kesterite Ag$_{2}$CdSe$_{4}$Sn (temperature: 300, bands: hse06, carriers: holes, doping: 19) was studied in derived from AMSET without the carriers' screening of phonons (r²SCAN's bands fitted to HSE06's, with spin-orbit coupling), and from the phonons' Boltzmann equation (r²SCAN), where its peak figure of merit with holes at 300 K for the calculated lattice equals 0.28.
Ba$_{2}$Cu$_{2}$O$_{5}$ [Pna2$_{1}$] was studied in derived from AMSET without the carriers' screening of phonons (r²SCAN's bands fitted to HSE06's, with spin-orbit coupling), and from the phonons' Boltzmann equation (r²SCAN+U), where its peak figure of merit with holes at 300 K for the calculated lattice equals 0.02.